Simulation summary

[DD-PBE0 on HSE06 geometries] wurtzite AlN (P63mc), B on Al's site next to Li on Al's site, charge 0, spin 1, about C1 symmetry, nucleus: N with 3 Al at 1.89 to 1.90 Å and 1 Li at 2.27 Å, 3.46 Å from the atom with the most spin: ¹⁴N Fermi contact hyperfine constant = 10.1 MHz, ¹⁴N anisotropic hyperfine constant b (A∥ = a + 2b) = 16.8 MHz, ¹⁴N quadrupole coupling constant e²qQ/h = 5.29 MHz, N↑ − N↓ in the atom's Voronoi cell = 0.720 electrons